First-principles data

Crystal  Space group  System  Method  Remark  Result
a-Al₂O₃ (7.2 OH/nm²)  -  C atom (in C2H2; bonded to H and C, and to Al of the surface) of reacted C2H2 (turned into C2H3O (with OH from the slab, on Al)), coverage 0.90 per nm²  r2SCAN ΔSCF on r2SCAN+rVV10 geometries  not checked against measurements; one small patch, and a learned potential made the glass; the surface is metastable, as it has a lower form; other products may be lower  chemical shift ΔE_b of the C 1s photoelectron line, referred to C attached to H and a second C in gas-phase C₂H₂ -3.28 eV; initial-state part of the C 1s shift (relative to C bonded to H and C in gaseous C2H2) -1.40 eV; final-state (screening) part of the C 1s shift (relative to C bonded to H and C in gaseous C2H2) -1.88 eV
gas-phase reaction Sc(NMe2)3 → Sc(NMe2)2 + NMe2  -  -  PBE0-D3(BJ)  not checked against measurements  bond strength as the dissociation enthalpy at T = 298 K 346.4 kJ/mol; reaction entropy at 298 K and 1 bar 193 J/(mol K)
Si(111), with one H on each top Si atom, then modified (added H: 1.7 per nm²)  -  recoil ejection of SiH from the surface, kick along the outward normal to the group SiH as a whole, which has 3 Si-Si bonds to the surface and whose Si lies 1.50 Å below the highest atom, 1.15 nm² cell at 0 K, one trajectory after a recoil of 9.896 eV  r2SCAN molecular dynamics  -  restoring force on SiH at 6.73 fs 3.06 eV/Å; restoring force on SiH at 13.92 fs 4.93 eV/Å; restoring force on SiH at 22.43 fs 4.93 eV/Å; restoring force on SiH at 33.52 fs 3.76 eV/Å; restoring force on SiH at 47.79 fs 1.49 eV/Å; restoring force on SiH at 70.28 fs 0.37 eV/Å
Ta3N5  Cmcm  interstitial W  r2SCAN with HSE06 band edges  a lower state may be missing; a further charge may be stable  maximum stable charge state 6 e; lowest value of q among the stable charge states 1 e
interstitial F in amorphous In-Ga oxide (In:Ga = 1:2)  -  at a site where it rests at charge -1 as a fluoride ion, with F bonded to Ga at 1.95 Å, In at 2.13 Å, Fermi level at the conduction band minimum, against ½F2  DD-PBE0  a learned potential made the glass; not checked against measurements; one site in one model  energy required to form the defect in charge state -1 -3.42 eV
heavily doped InGaZnO₄ (R3m) in which 3.1×10²¹ titanium atoms per cm³ replace 25% of the indium atoms  -  crystal with Ga and Zn in separate layers, periodic array of neutral dopants, at the undoped r2SCAN lattice, no spin-orbit coupling  HSE06 on r2SCAN geometries  not checked against measurements  calculated mean energy of the majority-spin Ti d level in the gap (above the valence band edge) 2.68 eV; calculated bottom of the majority-spin Ti d level in the gap (above the valence band edge) 2.54 eV; calculated top of the majority-spin Ti d level in the gap (above the valence band edge) 2.74 eV; filling of the majority-spin Ti d level in the gap 100 %; share on Ti of the majority-spin Ti d level in the gap 87 %
near-interface regular Hf–O bond, a-HfO₂ on a-InGaZn₄O₇  -  0.9 Å into the amorphous HfO2 from interface 1, total charge 0, reaction: Hf-O + H2 → Hf-H + H-O  r2SCAN meta-GGA  one path at one site in one model; the reactants have a lower arrangement; only H's modes are counted; not checked against measurements  zero-point energy contribution to the forward reaction barrier for hydrogen (¹H) -0.057 eV; zero-point energy contribution to the forward reaction barrier for deuterium -0.040 eV; ZPVE correction to the reverse reaction barrier with H -0.096 eV; zero-point energy correction to the reverse barrier for deuterium -0.068 eV; reaction ZPE change, products minus reactants, with ¹H 0.039 eV; change in reaction energy due to zero-point energy, deuterated 0.028 eV
Sc-substituted Pbca Hf₀.₅Zr₀.₅O₂ (6.25% of cation sites) carrying both compensating (1.56%) and uncompensated (3.12%) vacancies on the O sublattice  -  stress-free, one quasi-random Hf15Zr15Sc2O61 cell  r2SCAN+rVV10  not checked against measurements  pseudocubic lattice parameter, shortest axis 5.019 Å; intermediate pseudocubic lattice constant 5.052 Å; longest edge of the pseudocubic cell 5.230 Å
Mo_5 cluster on monolayer WS₂  -  lowest form found, unreacted with the surface  DFT (PBEsol)  the same calculation in r2SCAN+rVV10 missed its lab check; rests on an intact structure that is metastable against reacting with the surface  energy per atom to break the cluster up completely into isolated adatoms on the surface 2.75 eV; detachment energy of one atom to an isolated adatom 3.85 eV; excess energy per atom relative to the bulk metal 2.86 eV; mean adsorption energy per atom relative to free atoms (positive = exothermic) 4.26 eV; fragmentation energy into adsorbed clusters of 3 and 2 atoms 4.89 eV
TeCl(SH) → TeCl + SH (gas phase)  -  -  ωB97M-V//ωB97X-D3(BJ)  not checked against measurements  dissociation energy at 0 K 2.18 eV
near-interface oxygen vacancy in a-Al₂O₃/a-InGa₃Zn₂O₈  -  1.2 Å into the amorphous Al2O3 from interface 1  HSE06 hybrid DFT  one site in one model; shallow levels aren't counted; a nearby site is lower; a lower state of another sort isn't counted; includes a wider rearrangement of the stack; a lower structure may be missing  stable charge q between the valence and conduction band edges of a-InGa₃Zn₂O₈ 2 e
SiMe2(NMe2)2 adsorbed on bare TiN(100)  -  coverage 0.86 per nm², intact  rev-vdW-DF2  the same calculation in r2SCAN+rVV10 missed its lab check  binding energy to the surface (negative if bound) -1.18 eV
amorphous InGaZnO_x (In/Ga/Zn molar ratio 3/1/1)  -  In atom (bonded to 6 O at 2.08 to 2.53 Å), defect-free, quenched sample 4  r2SCAN meta-GGA  such values missed their lab check, which had only other elements; a learned potential made the glass  QCC C_Q for In-115 -270 MHz; quadrupole asymmetry parameter η 0.45
gas-phase reaction LaCp2(SMe) → LaCp2 + SMe  -  -  a collision-limit estimate on CCSD(T)//PBE0-D3(BJ)  not checked against measurements; a large T1 diagnostic  upper-limit estimate of log10(k_∞ / s⁻¹) at T = 200 °C -23.3; upper-limit estimate of log10(k_∞ / s⁻¹) at T = 300 °C -16.1; upper-limit estimate of log10(k_∞ / s⁻¹) at T = 400 °C -11.1
Rh(CH3C(O)CHC(CH2)O)(acac) adsorbed on Si-terminated MnP-type RhSi(011) (axes b < a < c)  -  acac: acetylacetonate  RPBE//rev-vdW-DF2  the same calculation in rev-vdW-DF2 missed its lab check  formation energy taking Rh(s), CH₄(g), H₂O(g) and H₂(g) as the reference states 12.60 eV
0.25 ML O(fcc)/Ir(111)-(2×2)  -  C atom (bonded to 3 H and Si; C-Si 1.91 Å) of intact adsorbed SiMe3(NHSiMe3), coverage 0.98 per nm²  RPBE ΔSCF on r2SCAN+rVV10 geometries  its lab check passed, but had no case like this  Fermi-referenced C 1s XPS binding energy calibrated to a single measured peak 283.04 eV
β-Ga2O3 (C2/m) with Si on 2.5% of the Ga sites (9.5×10²⁰ cm⁻³)  -  periodic array of neutral dopants, site beside 4 O, at the undoped r2SCAN lattice, no spin-orbit coupling  TASK on r2SCAN geometries  not checked against measurements  VBM shift upon doping, with host-core alignment -0.025 eV; spectral weight P_Km(k) of the valence band edge state 95 %; VBM weight on Si 0.0 %; conduction-band shift ΔE_c relative to the undoped crystal, aligned at the host cores -0.054 eV; CBM spectral weight 99 %; Si-projected weight of the conduction-band edge 0.5 %
wurtzite GaN with Mg on 8.33% of the cation sites and O on 8.33% of the anion sites  -  stress-free, one quasi-random Ga44Mg4N44O4 cell  r2SCAN+rVV10  -  unit-cell volume per cation site 22.79 Å³; lattice constant ratio (c/a) 1.624; average internal cell parameter u, in units of c 0.3778
bare NiSi(010), in the setting Pnma, whose b is the shortest axis  -  surface Ni atom (bonded to 4 Si, and to Mg of the adsorbate; level with the adsorbate-free surface's top heavy atom) beside reacted MgCp2 (split into C5H5Mg (on Ni) and C5H5 (on Ni and Si)), coverage 0.89 per nm²  RPBE ΔSCF on r2SCAN+rVV10 geometries  its lab check passed, but had no case like this; the thin slab distorts; the surface is metastable, as it has a lower form; its calibration, in a metal, may not carry over; other products may be lower  Fermi-referenced Ni 2p3/2 XPS binding energy calibrated to a single measured peak 853.05 eV
gaseous Al(dmap)(CH3)2  -  10 Pa in 100 Pa of N2, dmap: 1-dimethylamino-2-propoxide  unimolecular rate theory on CCSD(T)//PBE0-D3(BJ)  the same calculation in ωB97M-V missed its lab check on main-group rates  base-10 logarithm of the total one-step unimolecular dissociation rate in s⁻¹ at 100 °C -22.3; base-10 logarithm of the total one-step unimolecular dissociation rate in s⁻¹ at 200 °C -14.9; base-10 logarithm of the total one-step unimolecular dissociation rate in s⁻¹ at 300 °C -9.8; base-10 logarithm of the total one-step unimolecular dissociation rate in s⁻¹ at 400 °C -5.9; T(k_tot = 0.01 s⁻¹) for one-step unimolecular decomposition 525 °C
gas-phase reaction e + HfF₄(CO) → HfF₃(CO) + F⁺ + 2e  -  -  r2SCAN-D4//ωB97X-D3(BJ)  not checked against measurements  thermochemical onset at 0 K 23.85 eV
adsorbate-free Cu(111)  -  surface Cu atom (bonded to 9 Cu, and to B and Br of the adsorbate; 0.1 Å above the adsorbate-free surface's top heavy atom; one of 3 alike) beside intact adsorbed BBr3, coverage 1.14 per nm²  r2SCAN on r2SCAN+rVV10 geometries  at best metastable, as a reacted form is lower  ground-state Bader charge of Cu 0.10 e; Q_Bader of Cu (final state, incl. core-hole charge) 0.61 e
polar Pca2₁ phase of Hf₀.₂₅Zr₀.₇₅O₂ with 3.12 cat.% Ce  -  stress-free, one quasi-random Zr24Hf7CeO64 cell  r2SCAN+rVV10  -  effective coordination number of cerium 6.7; mean bond length of cerium atoms 2.259 Å; effective coordination number of zirconium 6.8; mean bond length of zirconium atoms 2.147 Å; effective coordination number of hafnium 6.8; mean bond length of hafnium atoms 2.135 Å
InGaZnO4  P2/m  vacancy of O, with its cations ordered, on the O site with 3 In + 1 Zn neighbours at a mean 2.12 Å, net spin 0 μB at charge +2 and 1 μB at charge +1, in a metastable form at charge +2  DD-r2SCAN  one charge is never the lowest (negative U); such barriers missed their lab check, and real ones can be far lower  ΔE_b for hole capture, q = +1 (classical, from potential energy curves along the configuration coordinate) 1.35 eV